DFT results

Task: estimate the optB86b-vdW result for the (100) face of Sc₄AlN₅ (C2/m) (slab thickness = 18.0 Å) (remark: doubtful: it includes the strain energy of another functional's geometry).
Answer: specific surface energy 3.8 J/m²

Task: estimate the MACE-MPA-0 (machine-learned potential) result for the (010) face of GeSiO₄ (Cc) (slab thickness = 4.4 Å).
Answer: specific surface energy 0.5 J/m²

Task: estimate the PBE result for the (110) face of B3 aluminum antimonide (slab thickness = 4.4 Å).
Answer: specific surface energy 0.5 J/m²

Q: What does PBE give for the (101̄0) face of NiAs-type manganese antimonide (slab thickness = 14.2 Å)?
A: The specific surface energy is 0.8 J/m².

Task: estimate the LDA result for the (010) face of orthorhombic palladium monosilicide (slab thickness = 6.9 Å) (remark: doubtful: it includes the strain energy of another functional's geometry).
Answer: specific surface energy 1.7 J/m²

Q: What does MACE-MPA-0 (machine-learned potential) give for the (001) surface of NaLuO2 (I41/amd) (7.5 Å film)?
A: The specific surface energy is 0.9 J/m².

Q: What does PW91 give for the (100) face of β-NaFeO2-type magnesium silicon nitride (slab thickness = 5.3 Å) (remark: doubtful: it includes the strain energy of another functional's geometry)?
A: The specific surface energy is 1.7 J/m².

Task: estimate the MEAM (force field) result for the (100) face of Fe₂CoNi (Pmma) (slab thickness = 3.5 Å).
Answer: specific surface energy 2.1 J/m²

When Cu (Fm-3m) is measured, the mean surface energy is 1.725 J/m².
Task: estimate the PBEsol result for the (110) face of fcc copper (slab thickness = 7.5 Å) (remark: doubtful: it includes the strain energy of another functional's geometry).
Answer: specific surface energy 1.9 J/m²

Task: estimate the r2SCAN result for the (100) face of HfTiGeSi₃ (C2) (slab thickness = 6.4 Å).
Answer: specific surface energy 1.8 J/m²

Q: What does PBE give for the (100) face of BaTeS₂ (P4̄2₁m) (slab thickness = 10.8 Å) (remark: doubtful: it includes the strain energy of another functional's geometry)?
A: The specific surface energy is 0.3 J/m².

Experimentally, TiO2 (rutile, P42/mnm) has a mean surface energy of 2.2 J/m² (surface enthalpy).
Task: estimate the r2SCAN result for the (001) face of titanium dioxide (TiO₂) (Pnma) (slab thickness = 13.5 Å).
Answer: specific surface energy 0.9 J/m²

Task: estimate the PET-MAD-S 1.6 (machine-learned potential) result for the (11-20) surface of Ga2CS (R3m) (3.5 Å film).
Answer: specific surface energy 0.9 J/m²

Q: What does PBEsol give for the (112̄0) face of silver cobalt oxide (AgCoO₂) (R3̄m) (slab thickness = 7.1 Å)?
A: The specific surface energy is 1.5 J/m².

Task: estimate the PBEsol result for the (101̄0) face of alpha-tantalum hemicarbide (slab thickness = 8.0 Å).
Answer: specific surface energy 3.9 J/m²

Task: estimate the PBE+U result for the (111) face of cuprous oxide (Cu₂O) (Pn3̄m) (slab thickness = 5.0 Å).
Answer: specific surface energy 0.8 J/m²

Q: What does PBEsol give for the (112̄0) face of Al₂PAs (R3m) (slab thickness = 3.9 Å)?
A: The specific surface energy is 0.7 J/m².

Q: What does PBE give for the (110) surface of WMoN2 (I4mm) (4.0 Å film)?
A: The specific surface energy is 1.5 J/m².

Task: estimate the PW91 result for the (010) surface of HfZrSi2 (P21/m) (5.7 Å film) (remark: doubtful: it includes the strain energy of another functional's geometry).
Answer: specific surface energy 1.8 J/m²

Task: estimate the PBE result for the (100) face of titanium monosilicide (TiSi) (Cmmm) (slab thickness = 7.3 Å).
Answer: specific surface energy 1.6 J/m²

Task: estimate the EAM (force field) result for the (010) surface of PtNiCu2 (Cm) (7.9 Å film).
Answer: specific surface energy 2.4 J/m²

Task: estimate the r2SCAN result for the (110) face of SnSeS (Imma) (slab thickness = 8.0 Å).
Answer: specific surface energy 0.3 J/m²

Q: What does PBEsol give for the (110) face of c-boron nitride (slab thickness = 7.6 Å)?
A: The specific surface energy is 3.2 J/m².

Q: What does PBEsol give for the (001) face of delta-hafnium nitride (slab thickness = 20.4 Å) (remark: doubtful: it includes the strain energy of another functional's geometry)?
A: The specific surface energy is 1.7 J/m².